Computed values

Within LAK, the (11-20) surface of CdInSbSe (R3m) (13.4 Å film) is found to have a calculated min. direct gap of 1.169 eV.

Within r²SCAN, V2AgO6 (P-1) is found to have a largest atomic spin magnetic moment of 0.473 μB.